Q: What does HSE06 on r2SCAN geometries give for an O atom (bonded to 1 In, 1 Ga and 1 Zn at 1.84 to 2.15 Å) in amorphous InGaZnO4 (cooled at 270 K/ps) (defect-free, quenched sample 8) (remark: such values missed their lab check; a learned potential made the glass)?
A: The quadrupole coupling C_Q of ¹⁷O is 5.01 MHz.